Crystal; System; Functional; Remark; Quadrupole coupling C_Q of ⁶⁷Zn [MHz]
amorphous InGaZnO4 cooled from the melt at 3 K/ps; Zn atom (bonded to 4 O at 1.92 to 2.02 Å), undefected host, quenched structure no. 3; HSE06 on r2SCAN geometries; "such values missed their lab check; a learned potential made the glass"; 25.9